According to HISS, In3Te4 (R-3m) has a DOS within ~0.4 eV of E_F of 0.185 states/eV per atom.